First-principles data

We ran HISS on cubic Bi1 Ir1 Ti1 (F-43m) (at 2 GPa) and found that its lowest optical phonon at the zone centre (negative if imaginary) is 177.9 cm⁻¹.
We ran PBEsol on trigonal Co4 Nb2 W3 (P-3m1) (remark: doubtful: this method may have relaxed the cell to another structure than the given one) and found that its lowest optical phonon at the zone centre (negative if imaginary) is 57.81 cm⁻¹.
We ran PET-OMat-S (machine-learned potential) on trigonal Al3 Cu2 Mo3 (P3m1) and found that its lowest optical phonon at the zone centre (negative if imaginary) is 93.37 cm⁻¹.
When tetragonal Ba1 Ni4 Si4 Sr3 (I4mm) is calculated with PBEsol, the lowest optical phonon at the zone centre (negative if imaginary) is 75.88 cm⁻¹.